Simulation summary

r²SCAN gives Na migration by the vacancy mechanism in Ti2CN in I41/amd (an ordered alloy, on Ti's site, paired with a vacancy of Ti) (remark: not checked against measurements; activation energies built on it missed their lab check) a migration barrier (in all three dimensions) of 4.12 eV and a top of the highest hop in which the guest moves (above the lowest guest-vacancy pair) of 3.16 eV.
r²SCAN gives S migration by the vacancy mechanism in 3C-SiC in F-43m (path: the lowest for long-range travel, on Si's site, paired with a vacancy of Si, charge +1) (remark: not checked against measurements) a migration barrier of 5.62 eV, a migration volume (positive if pressure raises the barrier) of 7.5 Å³, a slope of the migration barrier with tensile biaxial strain in the (001) plane (minimum over orientations) of -281 meV/%, a slope of the migration barrier with tensile biaxial strain in the (001) plane (maximum over orientations) of 129 meV/%, a slope of the migration barrier with tensile strain under uniaxial stress along [110] (minimum over orientations) of -168 meV/% and a slope of the migration barrier with tensile strain under uniaxial stress along [110] (maximum over orientations) of 145 meV/%.
RPBE gives diffusion of the interstitial C along the coincidence interface of Si-terminated NiSi2(111) with Ta-terminated WC-type TaN(0001) (7:12 surface unit cells, twist angle 10.9°, in-plane strain in TaN of -1% and -1%) (remark: the same calculation in r2SCAN missed its lab check; an idealized interface) a migration barrier (along [-101]) of 1.24 eV, a migration barrier (along [1-21]) of 1.24 eV, a migration barrier in the easiest direction minus the bulk's of 0.79 eV and a migration barrier in the easiest direction minus the bulk's, plus the segregation energy of -1.75 eV.
r²SCAN gives vacancy-assisted platinum migration in nickel disilicide (NiSi2) in Fm-3m, No. 225 (substituting for Si, as a complex with a vacant Si site) (remark: not checked against measurements; a lower, disordered structure isn't counted; an upper bound; activation energies built on it missed their lab check) a migration barrier (in all three dimensions) of 1.91 eV and a top of the highest hop in which the guest moves (above the lowest guest-vacancy pair) of 1.28 eV.
PBEsol on r2SCAN geometries predicts that vacancy-assisted manganese migration in OsAl in Pm-3m, No. 221 (substituting for Al, as a complex with a vacant Al site) (remark: not checked against measurements; activation energies built on it missed their lab check) has a migration barrier (in all three dimensions) of 4.85 eV and a top of the highest hop in which the guest moves (above the lowest guest-vacancy pair) of 4.85 eV.
r²SCAN gives diffusion of the pair of substitutional Si and a vacancy on Ni sites along the Σ9 (221)[1-10] symmetric tilt grain boundary in CsCl-type NiAl (remark: not checked against measurements; a path might leave an antisite behind; a lower path may exist) a migration barrier (along [1-10]) of 2.39 eV and a migration barrier (along [11-4]) of 2.84 eV.
optB86b-vdW on r2SCAN geometries predicts that Mg migration by the vacancy mechanism in Mo3Al in Pm-3n (on Mo's site, paired with a vacancy of Mo) (remark: not checked against measurements; an upper bound; activation energies built on it missed their lab check) has a migration barrier (along [010]) of 3.69 eV, a upper bound on the migration barrier (in all three dimensions) of 3.94 eV and a top of the highest hop in which the guest moves (above the lowest guest-vacancy pair) of 2.38 eV.
RPBE on r2SCAN geometries predicts that vacancy-assisted cadmium migration in ScAl in Pm-3m, No. 221 (substituting for Sc, as a complex with a vacant Sc site) (remark: not checked against measurements; the whole cell distorts, so it may depend on the cell's size; an upper bound; activation energies built on it missed their lab check) has a migration barrier (in all three dimensions) of 1.29 eV and a top of the highest hop in which the guest moves (above the lowest guest-vacancy pair) of 0.98 eV.